* rhombohedral V4IrNi3 (R-3m, #166), at 1.5 GPa: r²SCAN (remark: doubtful) total magnetic moment per atom 0.30 μ_B/atom
* tetragonal Y2Sb (P4/nmm, #129): r²SCAN C33 154.5 GPa, C44 36.91 GPa, ν_VRH 0.244, aggregate compressional wave velocity VP 4.510 km s⁻¹, vt (polycrystal) 2.625 km s⁻¹, θD from elastic constants 284.5 K
* C2H7N3S2 (P-1): r2SCAN+D3(BJ) (remark: doubtful) reciprocal of the direction-averaged inverse hole effective mass 4.755 m_e
* monoclinic HfNiSi3 (P2/m, #10), -0.8% biaxial strain parallel to (100): vdW-DF-cx electronic DOS in a window of about ±0.2 eV centered on the Fermi energy 0.181 states/eV per atom